AlAs2B in No. 160 (uniaxial [1-100] strain of -2%) was studied in PBEsol on HSE06 bands with spin–orbit coupling (remark: doubtful), where its μ_e along the stress axis at 300 K equals 487.2 cm2/V·s, its direction-averaged hole drift mobility at 300 K equals 641.0 cm2/V·s, its hole mobility along the stress direction at 300 K equals 1206 cm2/V·s and its average hole mobility perpendicular to the stress at 300 K equals 358.6 cm2/V·s.